r2SCAN run on amorphous InGaZnO4, 19 O atoms (those within 4 Å of the defect) at an O vacancy holding two H (charge 0; as two H on metals; the missing O was bonded to 2 In and 1 Zn; nearest metals In at 2.0 Å, In at 2.4 Å, Zn at 3.2 Å, Ga at 3.3 Å and Ga at 3.6 Å) (remark: not checked against measurements; a learned potential made the glass) finished: mean initial-state O 1s binding-energy shift (relative to the same atoms without the defect) = 0.00 eV
PBEsol on HSE06 geometries run on lanthanum-doped HfO2/SiO2 on (001) silicon, model's 4 O atoms bonded to two Hf in the amorphous HfO2 in a stack (remark: atoms' shifts narrowly missed their lab check; one small model of the interface; includes this model's interface dipole) finished: mean initial-state O 1s binding-energy shift (relative to the mean line inside the amorphous SiO2 on the channel's upper face) = -1.13 eV, lowest initial-state O 1s binding-energy shift (relative to the mean line inside the amorphous SiO2 on the channel's upper face) = -1.37 eV, highest initial-state O 1s binding-energy shift (relative to the mean line inside the amorphous SiO2 on the channel's upper face) = -0.84 eV
r2SCAN run on amorphous InGaZnO_x (In/Ga/Zn molar ratio 5/1/6), 13 non-hydroxyl O atoms (those within 4 Å of the defect) at interstitial H (charge +1; as a hydroxyl; nearest metals Zn at 2.4 Å, Zn at 2.5 Å, In at 2.5 Å, Zn at 2.5 Å and Ga at 2.6 Å) (remark: not checked against measurements; a learned potential made the glass; without the cell's charged background, about 0.2 eV higher per unit of positive charge) finished: mean initial-state O 1s binding-energy shift (relative to the same atoms without the defect) = 0.13 eV
r2SCAN run on non-crystalline In-Ga oxide of metal composition In:Ga = 3:1, 12 O atoms (those within 4 Å of the defect) at an O vacancy (charge +2; the missing O was bonded to 3 In; nearest metals In at 2.3 Å, In at 2.5 Å, In at 2.6 Å, In at 2.6 Å and Ga at 3.5 Å) (remark: not checked against measurements; a learned potential made the glass; without the cell's charged background, about 0.2 eV higher per unit of positive charge) finished: mean initial-state O 1s binding-energy shift (relative to the same atoms without the defect) = 0.09 eV
r2SCAN run on amorphous In-Ga oxide (In:Ga = 1:5), 12 O atoms (those within 4 Å of the defect) at interstitial H (charge -1; as H on metal; nearest metals Ga at 1.6 Å, In at 2.5 Å, Ga at 3.0 Å, Ga at 3.2 Å and Ga at 3.5 Å) (remark: not checked against measurements; a learned potential made the glass; usually not the lowest form at this charge; without the cell's charged background, about 0.2 eV higher per unit of positive charge) finished: mean initial-state O 1s binding-energy shift (relative to the same atoms without the defect) = -0.18 eV
r2SCAN run on amorphous InGaZnO_x (In/Ga/Zn molar ratio 3/1/1), 12 O atoms (those within 4 Å of the defect) at an O vacancy (charge 0; the missing O was bonded to 3 In; nearest metals In at 1.7 Å, In at 1.8 Å, In at 2.2 Å, In at 3.2 Å and Ga at 3.6 Å) (remark: not checked against measurements; a learned potential made the glass) finished: mean initial-state O 1s binding-energy shift (relative to the same atoms without the defect) = 0.09 eV
r2SCAN run on amorphous InGaZnO_x (In/Ga/Zn molar ratio 4/2/3), 14 non-hydroxyl O atoms (those within 4 Å of the defect) at interstitial H (charge -1; as a hydroxyl; nearest metals Ga at 2.2 Å, Zn at 2.2 Å, Ga at 2.5 Å, Zn at 2.6 Å and In at 3.1 Å) (remark: not checked against measurements; a learned potential made the glass; metals trap two of the electrons, and in HSE06 such forms are almost never as stable as charge +1; includes a lasting rearrangement of the glass; without the cell's charged background, about 0.2 eV higher per unit of positive charge) finished: mean initial-state O 1s binding-energy shift (relative to the same atoms without the defect) = -0.21 eV
r2SCAN run on amorphous InGaZnO_x (In/Ga/Zn molar ratio 1/1/2), 13 O atoms (those within 4 Å of the defect) at an O vacancy (charge +2; the missing O was bonded to 2 In and 2 Zn; nearest metals In at 2.0 Å, Zn at 2.4 Å, In at 2.5 Å, Zn at 3.2 Å and Zn at 3.3 Å) (remark: not checked against measurements; a learned potential made the glass; includes a lasting rearrangement of the glass; without the cell's charged background, about 0.2 eV higher per unit of positive charge) finished: mean initial-state O 1s binding-energy shift (relative to the same atoms without the defect) = 0.26 eV
r2SCAN run on a-Ga2O3, 13 O atoms (those within 4 Å of the defect) at an O vacancy (charge +2; the missing O was bonded to 3 Ga; nearest metals Ga at 2.3 Å, Ga at 2.4 Å, Ga at 2.7 Å, Ga at 3.0 Å and Ga at 3.3 Å) (remark: not checked against measurements; a learned potential made the glass; without the cell's charged background, about 0.2 eV higher per unit of positive charge) finished: mean initial-state O 1s binding-energy shift (relative to the same atoms without the defect) = 0.25 eV
r2SCAN run on amorphous InGaZnO_x (In/Ga/Zn molar ratio 1/3/2), 12 O atoms (those within 4 Å of the defect) at an O vacancy (charge 0; the missing O was bonded to 1 Ga and 3 Zn; nearest metals Zn at 1.4 Å, Ga at 1.6 Å, Zn at 2.0 Å, Zn at 2.0 Å and Ga at 3.1 Å) (remark: not checked against measurements; a learned potential made the glass) finished: mean initial-state O 1s binding-energy shift (relative to the same atoms without the defect) = 0.10 eV
PBEsol on HSE06 geometries run on Al2SiO5 on GaN(0001), model's 2 O atoms bonded to two Si in the amorphous Al2SiO5 in a stack (remark: atoms' shifts narrowly missed their lab check; one small model of the interface) finished: mean initial-state O 1s binding-energy shift (relative to the mean line inside the amorphous Al2SiO5) = 0.12 eV, lowest initial-state O 1s binding-energy shift (relative to the mean line inside the amorphous Al2SiO5) = 0.07 eV, highest initial-state O 1s binding-energy shift (relative to the mean line inside the amorphous Al2SiO5) = 0.17 eV
r2SCAN run on amorphous In-Ga-Zn oxide (In:Ga:Zn = 2:1:1), 18 O atoms (those within 4 Å of the defect) at an O vacancy holding two H (charge 0; as two H on metals; the missing O was bonded to 3 In and 1 Zn; nearest metals In at 2.0 Å, In at 2.2 Å, In at 2.3 Å, Zn at 3.1 Å and Ga at 3.6 Å) (remark: not checked against measurements; a learned potential made the glass) finished: mean initial-state O 1s binding-energy shift (relative to the same atoms without the defect) = 0.12 eV
r2SCAN run on amorphous In-Ga-Zn oxide (In:Ga:Zn = 5:1:3), 18 non-hydroxyl O atoms (those within 4 Å of the defect) at an O vacancy holding two H (charge +2; as one H on metal and a hydroxyl; the missing O was bonded to 3 In and 1 Zn; nearest metals In at 2.1 Å, In at 2.1 Å, In at 2.6 Å, Zn at 2.7 Å and In at 3.6 Å) (remark: not checked against measurements; a learned potential made the glass; includes a lasting rearrangement of the glass; without the cell's charged background, about 0.2 eV higher per unit of positive charge) finished: mean initial-state O 1s binding-energy shift (relative to the same atoms without the defect) = 0.08 eV
r2SCAN run on amorphous In-Ga-Zn oxide (In:Ga:Zn = 1:1:4), 11 O atoms (those within 4 Å of the defect) at an O vacancy (charge 0; the missing O was bonded to 1 In, 1 Ga and 1 Zn; nearest metals Ga at 1.4 Å, In at 1.8 Å, Zn at 2.5 Å, In at 3.5 Å and In at 3.5 Å) (remark: not checked against measurements; a learned potential made the glass) finished: mean initial-state O 1s binding-energy shift (relative to the same atoms without the defect) = -0.03 eV
r2SCAN run on amorphous InGaZnO_x (In/Ga/Zn molar ratio 2/2/1), 7 non-hydroxyl O atoms (those within 4 Å of the defect) at interstitial H (charge -1; as a hydroxyl; nearest metals Zn at 2.2 Å, In at 2.5 Å, In at 2.6 Å, Ga at 2.7 Å and Zn at 2.7 Å) (remark: not checked against measurements; a learned potential made the glass; metals trap two of the electrons, and in HSE06 such forms are almost never as stable as charge +1; includes a lasting rearrangement of the glass; without the cell's charged background, about 0.2 eV higher per unit of positive charge) finished: mean initial-state O 1s binding-energy shift (relative to the same atoms without the defect) = 0.17 eV
r2SCAN run on non-crystalline Ga-Zn oxide of metal composition Ga:Zn = 1:5, 10 non-hydroxyl O atoms (those within 4 Å of the defect) at interstitial H (charge +1; as a hydroxyl; nearest metals Zn at 2.3 Å, Zn at 2.4 Å, Zn at 2.5 Å, Zn at 2.7 Å and Zn at 3.0 Å) (remark: not checked against measurements; a learned potential made the glass; without the cell's charged background, about 0.2 eV higher per unit of positive charge) finished: mean initial-state O 1s binding-energy shift (relative to the same atoms without the defect) = 0.13 eV